{"compound": "gaseous BBrI2", "system": "name: bromodiiodoborane", "method": "binary-encounter-Bethe (BEB) theory on G0W0 levels//ωB97X-D3(BJ)", "remark": "not checked against measurements", "total electron ionization cross section at 10 eV [Å²]": 0.0691, "total electron ionization cross section at 12 eV [Å²]": 1.56, "total electron ionization cross section at 15 eV [Å²]": 4.64, "total electron ionization cross section at 20 eV [Å²]": 9.02, "total electron ionization cross section at 30 eV [Å²]": 14.0, "total electron ionization cross section at 50 eV [Å²]": 16.9}
{"compound": "gaseous IrH2Cl", "system": "name: chlorodihydridoiridium", "method": "binary-encounter-Bethe (BEB) theory on G0W0 levels//ωB97X-D3(BJ)", "remark": "not checked against measurements", "total electron ionization cross section at 10 eV [Å²]": 0.192, "total electron ionization cross section at 12 eV [Å²]": 0.893, "total electron ionization cross section at 15 eV [Å²]": 2.59, "total electron ionization cross section at 20 eV [Å²]": 5.43, "total electron ionization cross section at 30 eV [Å²]": 8.84, "total electron ionization cross section at 50 eV [Å²]": 11.2}
{"compound": "gaseous SiF2(NH2)", "system": "name: amidodifluorosilicon", "method": "binary-encounter-Bethe (BEB) theory on G0W0 levels//ωB97X-D3(BJ)", "remark": "not checked against measurements", "total electron ionization cross section at 10 eV [Å²]": 0.0678, "total electron ionization cross section at 12 eV [Å²]": 0.257, "total electron ionization cross section at 15 eV [Å²]": 0.704, "total electron ionization cross section at 20 eV [Å²]": 1.92, "total electron ionization cross section at 30 eV [Å²]": 4.27, "total electron ionization cross section at 50 eV [Å²]": 6.56}
{"compound": "gaseous IrOBr4", "system": "name: tetrabromooxoiridium", "method": "binary-encounter-Bethe (BEB) theory on Hartree-Fock orbitals with an ωB97M-V threshold", "remark": "not checked against measurements; its ionization threshold is unsure", "total electron ionization cross section at 10 eV [Å²]": 0.00973}